DFT results

We ran r²SCAN on a (111)-oriented film of iridium silicide (IrSi2) (≈10-Å-thick layer) and found that its workfunction is 5.20 eV.
In the lab, SiO2 (quartz, P3121) shows a mean surface energy of 0.78 J/m² (powder). We ran GGA-PBEsol on a (0001) slab of quartz (silicon dioxide) (space group P3121, No. 152) (5.5 Å slab) (remark: doubtful: it includes the strain energy of another functional's geometry) and found that its γ_surf is 2.34 J m⁻².